Computed values

MgSc6SnN8 (P-42m), neutral N vacancy defect (next to 1 Mg and 3 Sc), 32-atom cell by DFT-HSE06 => calculated widest band gap in the vicinity of the Fermi level 1.077 eV, calculated gap between the highest occupied and lowest unoccupied levels 0.554 eV, total spin magnetic moment of the cell 1 Bohr magnetons, highest spin moment of any atom 0.064 Bohr magnetons
chalcopyrite CdSiAs2 (I-42d), Nb substituting for Cd, 1 in 10 by DFT-HSE06 => cell parameter a 5.900 Å, lattice constant c 10.99 Å, average bond length at the dopant site (4 nearest neighbors) 2.556 Å, relative change in mean atomic volume -0.271 %
W3TaMo2Al2 (Pmm2) by r2SCAN+SOC => mean atomic volume 15.6 Å^3/atom
Fe3Ge (Fm-3m), In on the Fe site (next to 4 Fe and 4 Ge), 8.33% In by PBEsol+DMFT => maximum dynamically screened moment of a d shell in the paramagnetic state 2.317 Bohr magnetons, maximum equal-time d-shell moment 2.574 Bohr magnetons
Co4Ni(010) (Immm), 5.2 Å film by DFT-HSE06 (remark: doubtful: the cells may be in different spin or electronic states, so their differences needn't come from the stated change) => density of states within about 0.2 eV of the Fermi energy 0.213 states/eV per atom, spin polarisation near the Fermi level 5.11 %, highest spin moment of any atom 2.046 Bohr magnetons
MgCd2S2Se(100) (Imm2), 4.1 Å film by DFT-HSE06 => specific surface energy 0.36 J m⁻²
SnTeS4 (P2/m) by HSE06+D3 => cell parameter a 6.080 Å, cell parameter along the b axis 3.706 Å, lattice constant c 6.447 Å, density 4.282 g/cm³, mean nearest-neighbour distance 2.580 Å, angle β between the conventional lattice vectors a and c 90.02 °
CaZnSn(001) (Pnma), 15.9 Å film by HSEsol (remark: doubtful: it includes the strain energy of another functional's geometry) => specific surface energy 0.93 J m⁻²
BaLa2O4 (Cmcm), neutral La vacancy defect, 28-atom cell by DFT-PBEsol => total spin magnetic moment of the cell 3 Bohr magnetons, highest spin moment of any atom 0.429 Bohr magnetons
Ge2CSn3Si2 (Cm) by DFT-HSE06 (remark: doubtful: it includes the strain energy of another functional's geometry) => formation energy per atom 0.31 eV atom⁻¹
In2GaP3 (P21), Al on the Ga site, 1 in 4 by PET-MAD-S 1.6 (machine-learned potential) => energy of substitution -0.47 eV
RhPd7 (Fm-3m) by DFT-r2SCAN => density of states within about 0.4 eV of the Fermi energy 1.608 states/eV per atom
TaNbMoMn (P4mm), (110) surface, 6.6 Å film by DFT-HSE06 (remark: doubtful: the cells may be in different spin or electronic states, so their differences needn't come from the stated change) => WF 4.68 eV
Tl2Pb2Se3 (C2/m), (110) surface, 4.1 Å film by DFT-PBEsol => conduction band minimum below the vacuum level 3.72 eV
CaNi5Al7 (C2), Si on the Al site (next to 6 Al and 4 Ni), 1 in 14 by MACE-MPA-0 (machine-learned potential) => energy of substitution -0.10 eV
GaAl2BAs4 (R3m), neutral antisite Al on the As sublattice (next to 1 Al and 3 B), 32-atom cell by DFT-PBEsol (remark: doubtful: the moment doesn't fit the electron count, so bands are partly filled on this k-mesh) => total spin magnetic moment of the cell 0.593 Bohr magnetons, highest spin moment of any atom 0.042 Bohr magnetons